Compound; Case; Theory; Remark; Result
transfer of one hydrogen atom from H₂O* to the surface, leaving OH*, on Mo(321) initially covered with 2.4 Cp rings/nm²; A = 1.67 nm²; RPBE//rev-vdW-DF2; "the layer rearranges into a lower form than its reference; the layer has a lower arrangement that the search missed"; reverse activation barrier from the separately adsorbed products 2.11 eV
reaction of adsorbed BH₃ with adsorbed Cl to give adsorbed BH₂ and adsorbed HCl on Ir(111) pre-covered with 7.8 Cl atoms per nm²; A = 1.03 nm²; optB88-vdW//rev-vdW-DF2; "the same calculation in rev-vdW-DF2 missed its lab check on clean surfaces' barriers; the layer rearranges into a higher form than its reference, and a lower one may exist; an adsorbed state may be short-lived; the search may have missed a lower arrangement of the layer; further bonds break past the saddle"; reverse activation barrier from the separately adsorbed products 0.80 eV
decomposition of HCOOH* to HCOO* + H* on the (10-15) surface of ruthenium precovered with ethylbenzene at 1.8 molecules per square nanometer; 1.69 nm² cell, PhEt: ethylbenzene; optB88-vdW//rev-vdW-DF2; the same calculation in rev-vdW-DF2 missed its lab check on clean surfaces' barriers; reverse activation barrier from the separately adsorbed products 2.16 eV
the reaction Si3H8* → SiH3SiH2SiH2* + H* on Si-terminated Mo3Si(110) precovered with 8.9 Cl per nm²; 1.35 nm² cell; optB88-vdW//rev-vdW-DF2; "the same calculation in rev-vdW-DF2 missed its lab check on clean surfaces' barriers; the surface itself rearranges; the layer rearranges into a higher form than its reference, and a lower one may exist; an adsorbed state may be short-lived; the barrier may be too high, as the path starts above the reactants' lowest state; the saddle has no imaginary mode on a rigid slab; the barrier may be too low, as DFT didn't follow the whole path"; reverse activation barrier from the separately adsorbed products 1.20 eV
adsorbed Al(CH₃)₃ splitting into adsorbed Al(CH₃)₂ and adsorbed CH₃ on the Al-terminated (100) facet of RuAl, precovered with 11.2 CO nm⁻²; A = 1.07 nm²; rev-vdW-DF2; "this method missed its lab check on clean surfaces' barriers; the layer rearranges into a higher form than its reference, and a lower one may exist; an adsorbed state may be short-lived; the surface itself rearranges; the path may rise further; only an estimate, as no saddle converged"; reverse activation barrier from the separately adsorbed products 2.31 eV
SiH₃CH₃* → SiH₂CH₃* + H* step on Si-terminated TaSi₂(10-12) at a N(CH₃)₂ precoverage of 3.9 nm⁻²; A = 1.53 nm²; RPBE//rev-vdW-DF2; "the surface itself rearranges; the layer rearranges into a higher form than its reference, and a lower one may exist; getting through the layer probably has a higher barrier"; "reverse activation barrier from the separately adsorbed products 0.87 eV; energy of the transition state relative to the gas-phase reactant 0.91 eV; energy of the transition state less that on the clean surface, both relative to the gas 0.91 eV"